a pair of neutral Mg and Ti atoms in vacuum (lowest electronic state found, relative to the separated-atom limit) was studied in scalar-relativistic ωB97M-V (remark: not checked against measurements), where its interaction energy (1 Å apart) equals 68.70 eV, its interaction energy (1.1 Å apart) equals 45.42 eV, its interaction energy (1.2 Å apart) equals 30.36 eV, its interaction energy (1.3 Å apart) equals 20.80 eV, its interaction energy (1.4 Å apart) equals 14.74 eV and its interaction energy (1.5 Å apart) equals 10.61 eV.
Within scalar-relativistic r2SCAN, a pair of neutral C and S atoms in vacuum (lowest electronic state found, relative to the separated-atom limit) (remark: not checked against measurements) is found to have an interaction energy (0.8 Å apart) of 64.60 eV, an interaction energy (0.9 Å apart) of 35.16 eV, an interaction energy (1 Å apart) of 16.43 eV, an interaction energy (1.1 Å apart) of 5.126 eV, an interaction energy (1.2 Å apart) of -1.416 eV and an interaction energy (1.3 Å apart) of -4.977 eV.
a pair of neutral S and Au atoms in vacuum (lowest electronic state found, relative to the separated-atom limit) was studied in scalar-relativistic CCSD(T) (remark: not checked against measurements), where its interaction energy (1 Å apart) equals 134.0 eV, its interaction energy (1.1 Å apart) equals 82.89 eV, its interaction energy (1.2 Å apart) equals 51.52 eV, its interaction energy (1.3 Å apart) equals 31.72 eV, its interaction energy (1.4 Å apart) equals 18.97 eV and its interaction energy (1.5 Å apart) equals 10.68 eV.
Within scalar-relativistic Hartree-Fock, a pair of neutral Cr and La atoms in vacuum (lowest electronic state found, relative to the separated-atom limit) (remark: not checked against measurements) is found to have an interaction energy (0.7 Å apart) of 648.6 eV, an interaction energy (0.8 Å apart) of 403.9 eV, an interaction energy (0.9 Å apart) of 251.5 eV, an interaction energy (1 Å apart) of 157.4 eV, an interaction energy (1.1 Å apart) of 101.7 eV and an interaction energy (1.2 Å apart) of 67.83 eV.
a pair of neutral Mg and Rh atoms in vacuum (lowest electronic state found, relative to the separated-atom limit) was studied in scalar-relativistic Hartree-Fock (remark: not checked against measurements), where its interaction energy (0.2 Å apart) equals 9909.3 eV, its interaction energy (0.25 Å apart) equals 6078.8 eV, its interaction energy (0.3 Å apart) equals 3975.3 eV, its interaction energy (0.35 Å apart) equals 2752.8 eV, its interaction energy (0.4 Å apart) equals 1984.2 eV and its interaction energy (0.45 Å apart) equals 1435.6 eV.
a pair of neutral Al and Pt atoms in vacuum (lowest electronic state found, relative to the separated-atom limit) was studied in scalar-relativistic PBE0 (remark: not checked against measurements; lacks spin-orbit coupling, which matters here), where its interaction energy (1.5 Å apart) equals 7.982 eV, its interaction energy (1.6 Å apart) equals 3.188 eV, its interaction energy (1.8 Å apart) equals -1.833 eV and its interaction energy (2 Å apart) equals -3.621 eV.
Within scalar-relativistic CCSD(T), an isolated pair of neutral Co and Br atoms (lowest electronic state found, relative to the separate atoms) (remark: not checked against measurements) is found to have an interaction energy (0.9 Å apart) of 169.5 eV, an interaction energy (1 Å apart) of 102.2 eV, an interaction energy (1.1 Å apart) of 63.12 eV, an interaction energy (1.2 Å apart) of 38.86 eV, an interaction energy (1.3 Å apart) of 23.71 eV and an interaction energy (1.4 Å apart) of 13.99 eV.
a pair of neutral Kr and Au atoms in vacuum (lowest electronic state found, relative to the separated-atom limit) was studied in scalar-relativistic Hartree-Fock (remark: not checked against measurements), where its interaction energy (0.8 Å apart) equals 632.2 eV, its interaction energy (0.9 Å apart) equals 390.1 eV, its interaction energy (1 Å apart) equals 243.4 eV, its interaction energy (1.1 Å apart) equals 154.5 eV, its interaction energy (1.2 Å apart) equals 99.99 eV and its interaction energy (1.3 Å apart) equals 65.69 eV.
a pair of neutral Al and Zn atoms in vacuum (lowest electronic state found, relative to the separated-atom limit) was studied in scalar-relativistic Hartree-Fock (remark: not checked against measurements), where its interaction energy (1.8 Å apart) equals 3.799 eV, its interaction energy (2 Å apart) equals 1.964 eV, its interaction energy (2.2 Å apart) equals 0.947 eV and its interaction energy (2.4 Å apart) equals 0.437 eV.
Within scalar-relativistic Hartree-Fock, a pair of neutral Be and Xe atoms in vacuum (lowest electronic state found, relative to the separated-atom limit) (remark: not checked against measurements) is found to have an interaction energy (0.125 Å apart) of 9851.7 eV, an interaction energy (0.15 Å apart) of 7202.6 eV, an interaction energy (0.2 Å apart) of 4248.7 eV, an interaction energy (0.25 Å apart) of 2677.0 eV, an interaction energy (0.3 Å apart) of 1774.6 eV and an interaction energy (0.35 Å apart) of 1237.1 eV.
Within scalar-relativistic r2SCAN, a pair of neutral Xe and Au atoms in vacuum (lowest electronic state found, relative to the separated-atom limit) (remark: not checked against measurements) is found to have an interaction energy (0.4 Å apart) of 9013.1 eV, an interaction energy (0.45 Å apart) of 6306.9 eV, an interaction energy (0.5 Å apart) of 4571.5 eV, an interaction energy (0.6 Å apart) of 2562.6 eV, an interaction energy (0.7 Å apart) of 1486.0 eV and an interaction energy (0.8 Å apart) of 898.1 eV.
a pair of neutral K and Os atoms in vacuum (lowest electronic state found, relative to the separated-atom limit) was studied in scalar-relativistic r2SCAN (remark: not checked against measurements), where its interaction energy (0.3 Å apart) equals 8283.4 eV, its interaction energy (0.35 Å apart) equals 5544.4 eV, its interaction energy (0.4 Å apart) equals 3820.5 eV, its interaction energy (0.45 Å apart) equals 2685.1 eV, its interaction energy (0.5 Å apart) equals 1932.8 eV and its interaction energy (0.6 Å apart) equals 1071.8 eV.
a pair of neutral Be and Pb atoms in vacuum (lowest electronic state found, relative to the separated-atom limit) was studied in scalar-relativistic LDA (remark: not checked against measurements; lacks spin-orbit coupling, which matters here), where its interaction energy (1.4 Å apart) equals 9.726 eV, its interaction energy (1.5 Å apart) equals 6.030 eV, its interaction energy (1.6 Å apart) equals 3.417 eV, its interaction energy (1.8 Å apart) equals 0.302 eV, its interaction energy (2 Å apart) equals -1.126 eV and its interaction energy (2.2 Å apart) equals -1.659 eV.
a pair of neutral Sr and Tl atoms in vacuum (lowest electronic state found, relative to the separated-atom limit) was studied in scalar-relativistic Hartree-Fock (remark: not checked against measurements; lacks spin-orbit coupling, which matters here), where its interaction energy (3 Å apart) equals 0.134 eV.
Within scalar-relativistic Hartree-Fock, a pair of neutral He and V atoms in vacuum (lowest electronic state found, relative to the separated-atom limit) (remark: not checked against measurements) is found to have an interaction energy (2 Å apart) of 0.734 eV, an interaction energy (2.2 Å apart) of 0.575 eV and an interaction energy (2.4 Å apart) of 0.425 eV.
Within scalar-relativistic r2SCAN, a pair of neutral C and Zr atoms in vacuum (lowest electronic state found, relative to the separated-atom limit) (remark: not checked against measurements) is found to have an interaction energy (0.125 Å apart) of 11119.9 eV, an interaction energy (0.15 Å apart) of 8024.0 eV, an interaction energy (0.2 Å apart) of 4682.6 eV, an interaction energy (0.25 Å apart) of 3036.2 eV, an interaction energy (0.3 Å apart) of 2033.0 eV and an interaction energy (0.35 Å apart) of 1392.6 eV.
an isolated pair of neutral Mg and Kr atoms (lowest electronic state found, relative to the separate atoms) was studied in scalar-relativistic ωB97M-V (remark: not checked against measurements), where its interaction energy (1.1 Å apart) equals 62.70 eV, its interaction energy (1.2 Å apart) equals 44.82 eV, its interaction energy (1.3 Å apart) equals 31.92 eV, its interaction energy (1.4 Å apart) equals 22.62 eV, its interaction energy (1.5 Å apart) equals 16.02 eV and its interaction energy (1.6 Å apart) equals 11.38 eV.
Within scalar-relativistic r2SCAN, a pair of neutral Mn and Te atoms in vacuum (lowest electronic state found, relative to the separated-atom limit) (remark: not checked against measurements) is found to have an interaction energy (0.3 Å apart) of 8212.8 eV, an interaction energy (0.35 Å apart) of 5549.3 eV, an interaction energy (0.4 Å apart) of 3892.6 eV, an interaction energy (0.45 Å apart) of 2815.5 eV, an interaction energy (0.5 Å apart) of 2046.7 eV and an interaction energy (0.6 Å apart) of 1099.0 eV.
Within scalar-relativistic MP2, a pair of neutral F and Sr atoms in vacuum (lowest electronic state found, relative to the separated-atom limit) (remark: not checked against measurements) is found to have an interaction energy (0.45 Å apart) of 962.8 eV, an interaction energy (0.5 Å apart) of 719.9 eV, an interaction energy (0.6 Å apart) of 419.4 eV, an interaction energy (0.7 Å apart) of 244.3 eV, an interaction energy (0.8 Å apart) of 141.6 eV and an interaction energy (0.9 Å apart) of 83.21 eV.
Within scalar-relativistic r2SCAN, the Li–Li pair (neutral atoms, isolated) (lowest electronic state found, relative to the separated-atom limit) (remark: not checked against measurements) is found to have an interaction energy (0.6 Å apart) of 29.18 eV, an interaction energy (0.7 Å apart) of 18.40 eV, an interaction energy (0.8 Å apart) of 12.21 eV, an interaction energy (0.9 Å apart) of 8.568 eV, an interaction energy (1 Å apart) of 6.339 eV and an interaction energy (1.1 Å apart) of 4.900 eV.
Within scalar-relativistic PBE0, a pair of neutral Ag and Lu atoms in vacuum (lowest electronic state found, relative to the separated-atom limit) (remark: not checked against measurements) is found to have an interaction energy (1.5 Å apart) of 24.53 eV, an interaction energy (1.6 Å apart) of 15.73 eV, an interaction energy (1.8 Å apart) of 6.063 eV, an interaction energy (2 Å apart) of 1.704 eV, an interaction energy (2.2 Å apart) of -0.349 eV and an interaction energy (2.4 Å apart) of -1.313 eV.
a pair of neutral C and Ge atoms in vacuum (lowest electronic state found, relative to the separated-atom limit) was studied in scalar-relativistic r2SCAN (remark: not checked against measurements), where its interaction energy (0.9 Å apart) equals 46.74 eV, its interaction energy (1 Å apart) equals 27.93 eV, its interaction energy (1.1 Å apart) equals 15.68 eV, its interaction energy (1.2 Å apart) equals 7.763 eV, its interaction energy (1.3 Å apart) equals 2.802 eV and its interaction energy (1.4 Å apart) equals -0.154 eV.
an isolated pair of neutral Tc atoms (lowest electronic state found, relative to the separate atoms) was studied in scalar-relativistic CCSD(T) (remark: not checked against measurements), where its interaction energy (1.8 Å apart) equals -2.392 eV and its interaction energy (2 Å apart) equals -2.551 eV.
Within scalar-relativistic MP2, a pair of neutral Te and Hg atoms in vacuum (lowest electronic state found, relative to the separated-atom limit) (remark: not checked against measurements) is found to have an interaction energy (0.9 Å apart) of 561.0 eV, an interaction energy (1 Å apart) of 355.9 eV, an interaction energy (1.1 Å apart) of 226.4 eV, an interaction energy (1.2 Å apart) of 144.5 eV, an interaction energy (1.3 Å apart) of 92.73 eV and an interaction energy (1.4 Å apart) of 59.72 eV.